| crystal | space group | theory | result |
|---|---|---|---|
| Mg$_2$SrO$_3$ | Immm | r²SCAN | hole effective mass along the b axis 0.58 m₀; m$_h$* along c 1.9 m₀; hole mass along the a-axis 2.2 m₀ |
| Sr$_3$P$_2$F | C2/c | r²SCAN+rVV10 | hole effective mass along the b axis 1.7 m₀; hole effective mass at 18° from the a* axis 2.7 m₀; valence-band hole effective mass at an angle of 18° to c 6.4 m₀ |
| MnCaOSe | Cmc2$_1$ | r²SCAN | hole effective mass along the b axis 2.0 m₀; m$_h$* along c 3.0 m₀; hole mass along the a-axis 4.3 m₀ |
| monoclinic Cs4ZnO3 | P21/c | r²SCAN+rVV10 | m$_h$* (4° from a) 10 m₀; hole effective mass along the b axis 23 m₀; effective mass of holes at 4° to the ab-plane normal 29 m₀ |
| ZnBaSi$_3$O$_8$ | P$\bar{1}$ | r²SCAN | hole eff. mass (5° from [111]) 5.9 m₀; hole eff. mass (18° from [1$\bar{1}$0]) 25 m₀ |
| CaGe$_3$Cl$_8$ | Cm | r²SCAN+rVV10 | hole effective mass along the b axis 0.21 m₀; m$_h$* along c 2.8 m₀ |
| SnGe$_2$Se$_6$ | C2/c | r²SCAN+rVV10 | hole effective mass at 18° from the a* axis 0.88 m₀; hole effective mass along the b axis 1.1 m₀; valence-band hole effective mass at an angle of 18° to c 1.8 m₀ |
| C$_{16}$H$_8$Cl$_2$Cu$_2$N$_4$O$_2$ | P$\bar{1}$ | r²SCAN+rVV10 | m$_h$* (4° from a) 4.3 m₀; valence-band hole effective mass at an angle of 3° to c 22 m₀ |
| CrH$_2$F$_2$ | C2/m | r²SCAN+U+rVV10 | m$_h$* (9° from a) 15 m₀ |
| AgRhMo2O8 | P-3m1 | r²SCAN | hole effective mass in the ab plane 2.1 m₀; m$_h$* along c 7.6 m₀ |
| Ta$_2$Zn$_2$O$_7$ | C2/m | r²SCAN | hole effective mass along the b axis 2.3 m₀; m$_h$* (11° from a) 3.1 m₀; effective mass of holes at 11° to the ab-plane normal 7.3 m₀ |
| MnCsSbCl$_6$ | P312 | r²SCAN+U+rVV10 | hole effective mass in the ab plane 44 m₀; m$_h$* along c 22 m₀ |
| CuV2(P2O7)2 | P21/c | r²SCAN+U | effective mass of holes at 9° to the ab-plane normal 3.9 m₀; hole effective mass along the b axis 4.3 m₀; m$_h$* (9° from a) 22 m₀ |
| Rb$_8$As$_2$Te | Immm | r²SCAN+rVV10 | hole mass along the a-axis 2.1 m₀; hole effective mass along the b axis 4.4 m₀; m$_h$* along c 6.1 m₀ |
| Ru$_4$H$_3$BC$_{12}$O$_{12}$ | Cm | r²SCAN+rVV10 | hole effective mass at 6° from the a* axis 32 m₀; hole effective mass along the b axis 39 m₀ |
| HfAgCsCl$_6$ | P$\bar{3}$1c | r²SCAN+rVV10 | hole effective mass in the ab plane 15 m₀ |
| Ba$_5$Re$_3$O$_{18}$N | P6$_3$cm | r²SCAN | hole effective mass in the ab plane 21 m₀; m$_h$* along c 9.7 m₀ |
| W$_2$NaCs$_3$O$_8$ | P$\bar{3}$m1 | r²SCAN | hole effective mass in the ab plane 20 m₀; m$_h$* along c 4.4 m₀ |
| RuRbCl$_6$ | Cccm | r²SCAN+rVV10 | m$_h$* along c 2.2 m₀; hole mass along the a-axis 2.8 m₀; hole effective mass along the b axis 7.2 m₀ |
| SrSnGe2S6 | C2/c | r²SCAN+rVV10 | hole eff. mass (26° from [101]) 0.71 m₀; hole effective mass along the b axis 3.2 m₀; hole eff. mass (9° from [10$\bar{1}$]) 6.5 m₀ |
| C16H18N4O2 | P-1 | r²SCAN+rVV10 | hole eff. mass (28° from [1$\bar{1}$1]) 4.8 m₀; hole eff. mass (17° from [11$\bar{1}$]) 19 m₀; hole eff. mass (21° from [011]) 37 m₀ |
| AlZnNa$_2$F$_7$ | Imma | r²SCAN | hole mass along the a-axis 1.6 m₀; hole effective mass along the b axis 5.4 m₀; m$_h$* along c 8.3 m₀ |
| BiLaBa$_2$O$_6$ | I4/m | r²SCAN | hole effective mass in the ab plane 1.7 m₀; m$_h$* along c 2.2 m₀ |
| Nb$_3$PrO$_9$ | P2$_1$/c | r²SCAN | hole effective mass along the b axis 5.7 m₀; hole effective mass at 28° from the a* axis 8.3 m₀; hole eff. mass (10° from [10$\bar{1}$]) 9.5 m₀ |
| Ni3(BO3)2 | Pnnm | r²SCAN+U | m$_h$* along c 3.4 m₀; hole mass along the a-axis 3.7 m₀; hole effective mass along the b axis 9.3 m₀ |
| C$_{14}$H$_{12}$BBrF$_4$O$_2$ | P$\bar{1}$ | r²SCAN+rVV10 | hole eff. mass (5° from [1$\bar{1}$$\bar{1}$]) 5.4 m₀; m$_h$* (9° from a) 9.5 m₀; hole eff. mass (6° from [01$\bar{1}$]) 39 m₀ |
| NaSeH | R3m | r²SCAN | hole effective mass in the ab plane 0.95 m₀; m$_h$* along c 1.9 m₀ |
| GaAg$_2$YS$_4$ | P1 | r²SCAN | m$_h$* (7° from a) 0.67 m₀; hole eff. mass (13° from [01$\bar{1}$]) 1.7 m₀; hole eff. mass (19° from [111]) 6.2 m₀ |
| MnSrKCl$_6$ | C2/c | r²SCAN+U+rVV10 | hole eff. mass (14° from [10$\bar{1}$]) 8.9 m₀ |
| VMg$_3$N$_3$ | Cmcm | r²SCAN | m$_h$* along c 0.14 m₀; hole mass along the a-axis 16 m₀; hole effective mass along the b axis 17 m₀ |
| HgNaF$_4$ | C2/m | r²SCAN | hole mass along the a-axis 5.9 m₀; hole effective mass along the b axis 41 m₀ |
| Ga$_2$Cu$_2$Te$_3$S | C2 | r²SCAN+rVV10 | effective mass of holes at 20° to the ab-plane normal 0.23 m₀; hole effective mass along the b axis 0.57 m₀; m$_h$* (20° from a) 1.6 m₀ |